clean (110) surface of molybdenum, one impact of a neutral 75 eV Ar atom, at normal incidence, aiming point 0.1 Å from the highest Mo atom, line of incidence 0.10 Å from surface Mo and 1.47 Å from Mo at a depth of 2.1 Å, substrate at 0 K, depths relative to the highest substrate atom, positive into the substrate by r2SCAN molecular dynamics (remark: one trajectory, not a mean) → ΔPE at 0.7 fs -0.03 eV, ΔPE at 4.1 fs -0.03 eV, ΔPE at 7.5 fs 0.09 eV, ΔPE at 10.9 fs 1.21 eV, ΔPE at 14.5 fs 14.31 eV, ΔPE at 17.8 fs 54.20 eV
Si$_{0.75}$Ge$_{0.25}$(001) channel strained to Si with HfO$_{2}$/SiO$_{2}$ as gate dielectric, Si atom (bonded to 1 O at 1.65 Å, 2 Si at 2.32 to 2.35 Å and 1 Sb at 2.63 Å; bonded to the added Sb; 0.6 Å into the Si0.75Ge0.25 from the Si0.75Ge0.25/SiO2 interface at the channel's lower face) at a Si dangling bond (backed by two Ge and one Si) with Sb in place of the Si (charge 0; 0.2 Å into the Si0.75Ge0.25 from the Si0.75Ge0.25/SiO2 interface at the channel's lower face) in a stack by r2SCAN ΔSCF on HSE06 geometries (remark: atoms' shifts narrowly missed their lab check; one small model of the interface; the alloy is an ordered stand-in; the frozen core made Si's shifts 12% too large in test molecules) → Si 2p BE shift vs. the same atom without the defect -0.01 eV
antiferrodistortive strontium titanium trioxide, silver on the titanium site (AgTi), charge 0, spin 1/2, about C1 symmetry, nucleus: O with 1 Ag at 1.97 Å, 1 Ti at 2.03 Å and 3 Sr at 2.60 to 2.77 Å, 1.97 Å from the atom with the most spin by DFT-HSE06 (remark: this charge is never the stable one; some of the distortion may be the host's own) → ¹⁷O A-tensor eigenvalue of smallest magnitude -7.66 MHz, ¹⁷O HFC principal value A$_{ii}$ (second largest in magnitude) -7.72 MHz, ¹⁷O A-tensor eigenvalue of largest magnitude -30.3 MHz, A$_{iso}$^core(¹⁷O) 5.79 MHz
cubic scandium sesquioxide (Ia$\bar{3}$), vacancy-mediated gallium diffusion on the scandium sublattice, path: the lowest for long-range travel, charge -3 by DFT-HSE06 (remark: a rival form or path lies close; not checked against measurements) → lowest principal value of the elastic dipole difference, saddle point minus orientation-averaged ground state (positive = expansive) -9.7 eV, intermediate principal value of the saddle-point elastic dipole tensor relative to the orientation-averaged ground state (positive = expansive) -2.3 eV, ΔP$_{max}$, largest principal elastic dipole of the transition state after subtracting the orientation-averaged ground-state dipole (positive for dilatation of the crystal) 4.5 eV
a free-standing (010) film of 10 cation layers cut from θ (C2/m) Al2O3, indexed on a 11.8 × 2.9 × 5.6 Å cell, with 3 H2O taken up on each face per 64 Å² cell by r2SCAN+rVV10 (remark: not checked against measurements; sensitive to the arrangement of H; the k-mesh can miss a band edge) → average bulk-based EA of the two surfaces 1.83 eV
gaseous Cr(C2H4)(CO)5, name: pentacarbonyl(ethylene)chromium by binary-encounter-Bethe (BEB) theory on G0W0 levels//ωB97X-D3(BJ) (remark: not checked against measurements) → electron-impact total ionization cross section (TICS) at 8 eV 0.0357 Å², electron-impact total ionization cross section (TICS) at 10 eV 0.671 Å², electron-impact total ionization cross section (TICS) at 12 eV 1.38 Å², electron-impact total ionization cross section (TICS) at 15 eV 2.70 Å², electron-impact total ionization cross section (TICS) at 20 eV 7.14 Å², electron-impact total ionization cross section (TICS) at 30 eV 14.9 Å²
ordered Hf$_{0.5}$Zr$_{0.5}$O$_{2}$ (Pc), nitrogen-tungsten pair (NO–WHf), polar orthorhombic phase, Hf and Zr in alternate (001) planes, charge 0, spin 1/2, on the O site with 2 Hf and 1 Zr at a mean 2.11 Å, about C1 symmetry, nucleus: O with 1 W at 2.01 Å, 1 Hf at 2.05 Å and 1 Zr at 2.19 Å, 2.01 Å from the atom with the most spin by DD-PBE0 on HSE06 geometries → ¹⁷O hyperfine coupling (A$_{xx}$ + A$_{yy}$ + A$_{zz}$)/3 1.99 MHz, ¹⁷O anisotropic hfi parameter (A∥ − a)/2 -4.81 MHz, net unpaired spin inside the atomic Voronoi polyhedron 0.043 electrons
monolayer of HfSe$_{2}$ atop a polar In$_{2}$Te$_{3}$ monolayer isostructural with α-In$_{2}$Se$_{3}$, 30°-twisted 2×2-on-√3×√3 heterostructure, misfit strain in the polar layer, its tetrahedral side in contact, its dipole directed toward HfSe$_{2}$ by rev-vdW-DF2 (remark: not checked against measurements; rough, as the gap is nearly or fully closed; sensitive to the choice of valence shells) → interlayer binding energy E$_{b}$ 14.63 meV Å⁻², interlayer distance between facing atomic planes 3.410 Å
bond-breaking step CH$_{2}$CH* → CH$_{2}$* + CH* on η2-CuAl(001) (b < c < a) terminated in Al/Cu by rev-vdW-DF2 → C–C separation in the transition state of the bond undergoing scission 2.10 Å, transition-state imaginary-mode wavenumber with immobile slab atoms, sign dropped 397 cm⁻¹, Q$_{ads}$^TS (Bader, net) -2.01 e, ZPE correction to E$_{a}$,fwd -0.06 eV
one C atom on free-standing monolayer 1H-MoS2 with two S vacancies, one in each face and as close as they can be by HSE06-D3(BJ) on r2SCAN+rVV10 geometries (remark: r2SCAN+rVV10 missed the one such barrier measured; only between two bound sites, not for getting free; partly strain, at r2SCAN+rVV10's lattice constant) → barrier to cross the sheet from the site where it first adsorbs 0.39 eV
Al$_{2}$O$_{3}$-covered Si(001), interstitial H (charge -1; 7.4 Å into the Si from the interface; nearest its centre are H at 0.0 Å, Si at 1.7 Å and Si at 2.5 Å) in a stack by PBEsol on HSE06 geometries (remark: atoms' shifts narrowly missed their lab check; one small model of the interface) → initial-state shift in the 2p binding energy of one silicon atom caused by the defect centered 4.2 Å away -0.52 eV, average initial-state Si 2p BE shift due to the defect for 5 atoms 4.4 Å from its center -0.27 eV
adsorbate-free Rh(111), band of the symmetric Rh-Si stretch of SiH bonded to three Rh (one mode per cell) at the reacting site after the step SiH2Cl* → SiH2* + Cl* (earlier: SiH2Cl2 dissociates at its bond to Cl), supercell cross-section 1.0 nm² by DFT-PBEsol (remark: such values missed their lab check in r2SCAN+rVV10; the product may have lower forms) → vibrational frequency in the harmonic approximation 435 cm⁻¹
interfacial Cl at coincident Ru(0001)/TaN(0001) (WC type, N-terminated), areal solute density 1/1.01 nm⁻², commensurate 16:13 surface cells, θ = 13.9°, ε(TaN) = 2.2%, 2.2% by RPBE (remark: the same calculation in r2SCAN missed its lab check; an idealized interface, with no sites tried inside the TaN; the fracture surfaces are metastable) → change in Griffith work of interfacial separation per solute atom (Rice-Wang, negative if embrittling), solute on the TaN fracture surface -5.18 eV
low-k organosilicate glass (SiCOH) with a 1:1 CH3:Si ratio (Si$_{22}$C$_{22}$O$_{33}$H$_{66}$ supercell), reaction Si-CH3 + HBr → Si-Br + CH4 of one molecule with one Si-CH3 bond, scission of a representative 1.84 Å bond, with 3 O and 1 C around the attacked silicon and 3 H and 1 Si around the leaving carbon, whose other bonds lie 109°, 112° and 112° from it by r2SCAN+rVV10 (remark: this method missed its lab check on reaction energies; the glass is a bond-switching model) → final-state energy relative to the free reactant molecule and pristine glass (by-product in the gas phase, negative if exoergic) -1.02 eV
loss of one CH$_{3}$CH(CH$_{2}$)CH$_{3}$ ligand from Al(CH$_{3}$CH(CH$_{2}$)CH$_{3}$)2(Me-amd)* to give Al(CH$_{3}$CH(CH$_{2}$)CH$_{3}$)(Me-amd)* + CH$_{3}$CH(CH$_{2}$)CH$_{3}$* on RuAl(110) (Al/Ru-terminated), Me-amd: N,N'-dimethylacetamidinate by rev-vdW-DF2 → Al-C bond length in the transition state (breaking bond) 2.54 Å, transition-state imaginary-mode wavenumber with immobile slab atoms, sign dropped 105 cm⁻¹, Q$_{ads}$^TS (Bader, net) -0.43 e, ZPE correction to E$_{a}$,fwd 0.00 eV
AlN (aluminium nitride), germanium-magnesium pair (GeAl–MgAl), charge -1, spin 1/2, about C1 symmetry, nucleus: Mg with 4 N at 2.02 to 2.06 Å, part of the defect, 3.24 Å from the atom with the most spin by DFT-HSE06 (remark: this charge is never the stable one) → ²⁵Mg quadrupolar coupling constant C$_{Q}$ 2.76 MHz, quadrupole asymmetry parameter 0.51, net unpaired spin inside the atomic Voronoi polyhedron 0.001 electrons
reconstructed clean β-Si$_{3}$N$_{4}$(0001), one impact of a neutral 50 eV Ar atom, normal-incidence trajectory aimed 0.1 Å off the highest atom (N), 0.10 Å from N at the top and 1.47 Å from Si at depth 0.6 Å below the top, slab at 0 K, depths from the highest host atom, positive downward by r2SCAN molecular dynamics (remark: one trajectory, not a mean) → projectile kinetic energy E$_{k}$ at time 39 fs 5.00 eV, projectile kinetic energy E$_{k}$ at time 92.3 fs 1.08 eV, projectile kinetic energy E$_{k}$ at time 137 fs 2.69 eV, projectile kinetic energy E$_{k}$ at time 185.2 fs 3.68 eV, projectile kinetic energy E$_{k}$ at time 216.2 fs 3.84 eV
La-doped antipolar orthorhombic Pbca ZrO$_{2}$ with 12.5% La on the cation sites and 3.12% charge-compensating O vacancies on the O sites, coherent with the (001) plane of the polar phase at 0% biaxial strain, in its own most stable orientation, one SQS supercell (Zr$_{28}$La$_{4}$O$_{62}$) by r2SCAN+rVV10 (remark: not checked against measurements; the polar phase is strongly distorted) → energy relative to the polar o-phase (Pca2_1) film 0.9 meV per formula unit
MFM capacitor at 0 V (ferroelectric: Pca21 Hf$_{0.5}$Zr$_{0.5}$O$_{2}$ (111), both electrodes: Pt (111)), 6 cation planes thick, ordered alloy, fcc Pt strained to fit the film, abrupt single-domain model, polarization counted from cubic fluorite, with 1 O added for each outermost cation at its top interface, at the top electrode by PBEsol with a finer k-mesh on r2SCAN+rVV10 geometries (remark: the same calculation in r2SCAN+rVV10 missed its lab check; an electrode reconstructed; includes any change in the interface's bonding) → change in electron Schottky barrier height on polarization reversal (P away from minus toward the electrode) -0.26 eV
GaEt3 adsorbed on hydroxylated monoclinic HfO2(001), with 7.6 bridging OH per nm², intact molecule, surface coverage 0.95 nm^-2 by ωB97M-V//r2SCAN+rVV10 (remark: not checked against measurements) → energy of adsorption, negative when adsorption is favorable -1.46 eV
N vacancy in the near-interface region of Si$_{3}$N$_{4}$ on polar-face Al$_{0.25}$Ga$_{0.75}$N, interface 1 (Si$_{3}$N$_{4}$ against metal-polar (0001) Al$_{0.25}$Ga$_{0.75}$N), 1.4 Å into Al$_{0.25}$Ga$_{0.75}$N, bonded to 4 Ga by DFT-HSE06 (remark: one site in one model) → net spin magnetic moment in charge state +3 0.00 μB, shortest Ga–Ga internuclear distance across the vacancy with defect charge q = +3 3.76 Å
an As dangling bond (backed by two Ga and one As) with added OH near the interface of Al2O3 on As-terminated GaAs(001), 1.2 Å into the GaAs from interface 2, the lower As-terminated (001) face of GaAs against Al2O3 by DFT-r2SCAN (remark: one site in one model; the site was built around H, so may be tight; a lower structure may be missing; the passivant also bonds to other atoms; a nearby site is lower; a lower state of another sort isn't counted; not checked against measurements) → OH-radical binding energy (bound if >0), q = -1 before and after binding 2.34 eV
gaseous InMe2(OSiH3), name: dimethyl(siloxo)indium by binary-encounter-Bethe (BEB) theory on G0W0 levels//ωB97X-D3(BJ) (remark: not checked against measurements) → Maxwellian-averaged ionization rate coefficient at an electron temperature of 2 eV 3.7e-16 m³/s, Maxwellian-averaged ionization rate coefficient at an electron temperature of 3 eV 3.2e-15 m³/s, Maxwellian-averaged ionization rate coefficient at an electron temperature of 5 eV 2.2e-14 m³/s, Maxwellian-averaged ionization rate coefficient at an electron temperature of 10 eV 1.2e-13 m³/s
HfC (hafnium(IV) carbide) (Fm$\bar{3}$m), ruthenium diffusion via vacancies, C sublattice, paired with V_C, rich limits at the elemental references or the onset of spontaneous vacancy formation, other compounds not considered by DFT-r2SCAN (remark: this method missed its lab check; diffusion in real samples may be far faster) → E$_{a}$ for diffusion, equilibrium c$_{v}$, Hf-rich 2.30 eV, E$_{a}$ for diffusion, equilibrium c$_{v}$, C-rich 3.74 eV